At the GGA-PBEsol level, a neutral nitrogen vacancy (VN) (next to 1 Cr and 5 Ti) in Ti4CrCN4 [C2/m, No. 12] (30-atom simulation cell, with respect to the elemental phases) (remark: not the ground state) shows a formation energy of 2.32 eV.
According to r²SCAN+D3(BJ)-ATM, P substituting for Te in Li8N2Te [I41md] (1 in 4) has a computed widest gap near the Fermi level of 2.911 eV and a computed gap between filled and empty levels of 0.000 eV.
At the r²SCAN+SOC level, palladium replacing aluminum (PdAl) (next to 5 Al and 6 Cu) in η2-AlCu (1 in every 15 substituted) shows a density of states within about 0.4 eV of the Fermi level of 0.219 states/eV per atom.
According to GGA-PBEsol, Ca3FeO [Pm-3m, No. 221] has a density of states within about 0.4 eV of the Fermi level of 1.290 states/eV per atom, a spin polarisation near the Fermi level of -61.66 %, a shear modulus (Hill average) of 28.38 GPa, a Young's modulus (Hill average) of 71.42 GPa, an elastic constant C11 of 77.91 GPa and an elastic constant C12 of 34.94 GPa.
According to r²SCAN, the (10-10) surface of ScGaAl2O6 [P-3m1] (10.9 Å film) has an electron affinity of 3.24 eV.
At the r²SCAN level, the (11-20) surface of SrMgZn2 [R-3m] (4.6 Å film) shows a computed band gap of 0.00 eV.
At the TASK level, the Ag7Cu3 (101) surface [P4/mmm, No. 123] (8.5 Å thick) shows a work function of 3.70 eV.
At the optB86b-vdW level, YbMn2Ge2 [I4/mmm, No. 139] (remark: doubtful: it includes the strain energy of another functional's geometry) shows a formation energy of -0.38 eV/atom.
At the r²SCAN level, Pd8AuIn2 [Immm] shows a density of states within about 0.4 eV of the Fermi level of 0.553 states/eV per atom.
According to PET-OMAD-S (machine-learned potential), germanium replacing indium (GeIn) (site 1 of 3) in Pt3In2 [P63/mmc, No. 194] (1 in every 16 substituted) has a substitution energy of 0.31 eV.
At the r²SCAN+D4 level, a two-dimensional (2D) nanosheet of InGa5Te4S2 [Cm, No. 8] (2L) (remark: doubtful) shows an ionization energy of 5.47 eV.
According to r²SCAN, a neutral lanthanum vacancy (VLa) in LaCu4In [F-43m, No. 216] (24 atoms per supercell) has a computed gap between filled and empty levels of 0.000 eV.